First-principles data

r2SCAN meta-GGA predicts that monoclinic ZnAs (No. 8) (remark: metallic, and in good metals electrons carry most of the heat) has a ratio of bulk to shear moduli (K/G) of 2.20, a speed of sound (longitudinal) of 4.26 km/s, a S-wave velocity VS of 2.27 km/s, an average acoustic velocity of 2.53 km/s, a Debye characteristic temperature of 275 K and a minimal lattice thermal conductivity (k_min) of 0.65 W/(m K).
r2SCAN meta-GGA predicts that orthorhombic Y₂NiRh₂Si₃ (No. 38) has an average Bader volume of Y of 14.8 Å3, an average Bader volume of Ni of 18.5 Å3, an average Bader volume of Rh of 18.9 Å3 and an average Bader volume of Si of 16.4 Å3.
r2SCAN+rVV10 predicts that orthorhombic BNH₂F₂ (No. 36) has a ⟨q_Bader⟩(B) of 2.41 e, a ⟨q_Bader⟩(N) of -1.65 e, a ⟨q_Bader⟩(H) of 0.47 e and a ⟨q_Bader⟩(F) of -0.86 e.
r2SCAN meta-GGA predicts that hexagonal DyPt₄In₄ (No. 194) has a plasma frequency of 5.05 eV, an rms band velocity at the Fermi level of 7.35 ×10⁵ m/s, a ρ0λ product of 15.1 ×10⁻¹⁶ Ω m², a lowest Drude plasma frequency of 2.52 eV, a maximum plasma frequency of 5.92 eV and a ρλ product along the best axis of 11.2 ×10⁻¹⁶ Ω m².
r2SCAN+U gives orthorhombic LiNiIrO₄ (No. 74) an electron effective mass of 0.60 m_0.
r2SCAN+rVV10 gives orthorhombic PuTeBr (No. 63) a formation energy of -1.58 eV/atom.
r2SCAN+rVV10 predicts that monoclinic AgTeSe₃ (No. 12) has a N_4d(EF) of Ag in states/(eV·Ag atom) of 0.084, a N_5s(EF) of Te in states/(eV·Te atom) of 0.017, a N_5p(EF) of Te in states/(eV·Te atom) of 0.21 and a N_4p(EF) of Se in states/(eV·Se atom) of 0.30.
HSE06 hybrid DFT gives Ce2PuSb2N2 (C2/m) (remark: HSE06 closes the semilocal gap, though in our runs on magnetic salts it nearly always widened so narrow a gap, so its electrons may have settled in another state) a calculated band-gap energy of 0.00 eV.
r2SCAN meta-GGA gives Mg14SnSi (P-6m2) a formation energy of 0.01 eV/atom.
r2SCAN meta-GGA predicts that tetragonal GdLu(PO₄)₂ (No. 119) has a saturation magnetization of 0.57 T.
r2SCAN+rVV10 predicts that Cs6Po2Se (Immm) has a calculated band-gap energy of 1.79 eV.
r2SCAN+rVV10 gives CsTi2Br9 (P2/c) a dNN(Ti–Br) of 2.37 Å and a dNN(Cs–Br) of 3.70 Å.